Simulation summary

NbWMo2B4 (Amm2, orthorhombic), (102) facet, top layer Mo, then 2 B and Nb and, on the other side, top layer W, then 2 B | r²SCAN | γ_avg: 3.34 J m-2 | half the trace of the mean surface stress tensor (tensile positive): 2.9 N/m